Calculated properties

| crystal | space group | case | functional | remark | result |
|---|---|---|---|---|---|
| antiferrodistortive SrTiO3 | - | Ag_Ti defect, charge -2, spin 1/2, about Ci symmetry, nucleus: Ti with 6 O at 1.84 to 2.01 Å, 3.89 Å from the atom with the most spin, mean of 2 alike | r2SCAN on HSE06 geometries | not checked against measurements; some of the distortion may be the host's own | quadrupole coupling constant eQV_zz/h for titanium-47 -19.6 MHz |
| an In vacancy near the interface of Al2O3 on As-terminated In0.5Ga0.5As(001) | - | 8.4 Å into the In0.5Ga0.5As from interface 2, the lower As-terminated (001) face of In0.5Ga0.5As against Al2O3, at a site bonded to 4 As, Fermi level at the VBM of In0.5Ga0.5As, against tetragonal In | HISS | one site in one model; a broken-symmetry spin state; a hybrid's energy for a metal is a doubtful reference; not checked against measurements | E_form(q = -1) 4.45 eV |
| benzotriazole adsorbed on bare monoclinic HfO2(-111) | - | molecular adsorption, coverage 0.76 nm⁻² | r2SCAN+rVV10 | at best metastable, as a reacted form is lower in r2SCAN+rVV10 | shortest bond length between an N atom of the adsorbate and an Hf atom of the surface 2.45 angstrom; maximum change in N–N bond length upon adsorption -0.036 angstrom |
| outward migration of nitrogen at the Co/Si-terminated (100) surface of CoSi | - | absorbed N (up to 2.15 Å deep) to adsorbed, each in its lowest-energy site, 1.3 atoms/nm² | RPBE + harmonic transition-state theory on rescaled rev-vdW-DF2 geometries and vibrations | not checked against measurements | rate constant at 200 °C expressed as log₁₀(k/s⁻¹) 7.8; rate constant at 300 °C expressed as log₁₀(k/s⁻¹) 8.7; rate constant at 400 °C expressed as log₁₀(k/s⁻¹) 9.4 |
| O vacancy with added H near the Al2O3/In-terminated InP(001) interface | - | 0.1 Å into the amorphous Al2O3 from interface 1, the upper cation-terminated (001) face of InP against Al2O3 | HISS | one site in one model; one charge is only metastable; includes a wider rearrangement of the stack; the same calculation in HSE06 missed its lab check | E(0/-1) − EV, with EV of InP 1.96 eV |
| PtAl2 | Fm-3m | Fe diffusing by the vacancy mechanism, substitutional on the Al site, paired with an Al vacancy, chemical potentials limited by the elemental phases or spontaneous vacancy formation, competing compounds neglected | r²SCAN | this method missed its lab check; diffusion in real samples may be far faster | Ea for diffusion, equilibrium cv, Pt-rich 2.03 eV; Ea for diffusion, equilibrium cv, Al-rich 3.48 eV |
| diamond cubic Si | Fd-3m | (C_i–F_i) defect complex, net magnetization 1 μB (q = 0), 0 μB (q = -1) | r²SCAN | this method missed its lab check | trap level Et − Ev (-1/0) 0.51 eV; trap depth Ec − Et (-1/0) 0.27 eV |
| Si4O5N2 with an amorphous structure | - | reaction Si-O + HCl → Si-Cl + H-O of one molecule with one Si-O bond, selected typical bond: 1.64 Å, target Si coordination: 3 O and 1 N, leaving O coordination: 2 Si, bond angle at that O: 117°, reported for the transition state | r2SCAN+rVV10 | a learned potential made the glass | imaginary-mode wavenumber with the rest of the host held rigid 22 cm^-1; separation between the Si under attack and the departing O 1.80 angstrom; distance of the molecule's chlorine atom from the attacked silicon atom 2.67 angstrom; d(Cl_molecule–H_transferred) 1.62 angstrom; d(O_leaving–H_transferred) 1.10 angstrom |
| V_O with 2 N substituting for 2 adjacent O, near the amorphous HfO2/amorphous InGa3Zn2O8 interface | - | distance from interface 1 into the amorphous InGa3Zn2O8: 0.7 Å | r²SCAN | one site in one model; one charge is only metastable; the glass itself may hold the carrier; involves a charge at which two N have bonded as N2 or its anion; the defect moves or rebonds away from this site; includes a wider rearrangement of the stack; the same calculation in HSE06 missed its lab check | thermodynamic transition level ε(+5/+4) relative to the valence band maximum of amorphous InGa3Zn2O8 2.12 eV; thermodynamic transition level ε(+4/+3) relative to the valence band maximum of amorphous InGa3Zn2O8 2.19 eV |
| silylated alpha-cristobalite SiO2 (101) surface, 2.4 O-SiMe3 and 2.4 OH per square nanometer | - | etch step (*O)Si(CH3)3 + HF(g) + H2O(g) → (*O)SiF(CH3)2 + CH4(g) + H2O(g) (HF replacing CH3, with H2O as the proton's relay), surface area of 1.63 nm² per cell | transition-state theory on ωB97M-V//r2SCAN+rVV10 | r2SCAN+rVV10 missed its lab check on barriers; a higher saddle may lie on the way | lg(k/s⁻¹) at 25 °C, reactant already adsorbed -29.6; lg(k/s⁻¹) at 250 °C, reactant already adsorbed -11.7; lg(k/s⁻¹) at 600 °C, reactant already adsorbed -2.2 |
| reaction (Cp)* → cyclo[CCHCHCHCH]* + H* on Si-terminated HfSi(210) (axes b < c < a) | - | - | harmonic transition-state theory on optB88-vdW//rev-vdW-DF2 | the same calculation in rev-vdW-DF2 missed its lab check on barriers | log10 k_fwd (s⁻¹) at 200 °C -1.7; log10 k_fwd (s⁻¹) at 300 °C 0.8; log10 k_fwd (s⁻¹) at 400 °C 2.6; 300 °C reverse rate constant per site at unit coverages, log10(k/s⁻¹) 1.5 |
| GeO2 with an amorphous structure | - | reaction Ge-O + NH3 → Ge-NH2 + H-O of one molecule with one Ge-O bond, single bond chosen as typical (1.76 Å), attacked Ge with O neighbours at 1.74/1.75/1.76/1.77 Å, leaving O linked to 2 Ge at 126° to the bond | r2SCAN on r2SCAN+rVV10 geometries | not checked against measurements; a learned potential made the glass; other bonds change too | insertion energy of the intact molecule from the gas phase to a site beside the bond in the empty glass -0.82 eV |
| gaseous W(C6H6)(CO)3 | - | name: (benzene)tricarbonyltungsten | binary-encounter-Bethe (BEB) theory on G0W0 levels//ωB97X-D3(BJ) | not checked against measurements | peak value of the total electron ionisation cross-section Q_ion 30.0 Å²; electron energy at the peak of the ionisation cross section 76 eV |
| wurtzite ZnO | P63mc | Mn on Zn's site, charge 0, spin 5/2, about C3v symmetry, nucleus: Mn with 4 O at 2.03 to 2.04 Å, part of the defect and with the most spin | HSE06 | not checked against measurements | ⁵⁵Mn quadrupole coupling constant CQ 4.39 MHz; electric field gradient asymmetry parameter 0.00 |
| rutile SnO2 | P42/mnm | Al on Sn's site next to Ga on Sn's site, charge -1, spin 1/2, about Cs symmetry | DD-PBE0 on HSE06 geometries | - | total spin-up minus spin-down population of the Al atoms -0.01 electrons; total spin-up minus spin-down population of the Ga atoms -0.01 electrons; total spin-up minus spin-down population of the O atoms 1.02 electrons; total spin-up minus spin-down population of the Sn atoms -0.01 electrons |
| reactant complex of the gas-phase silylation Cu(acac)2 + SiH2Cl2 → Cu(SiHCl2)(acac) + Hacac | - | doublet; Hacac: acetylacetone (enol), acac: acetylacetonate | r2SCAN-D4//ωB97X-D3(BJ) | not checked against measurements | 298 K enthalpy referenced to the isolated reactants -23.7 kJ mol⁻¹ |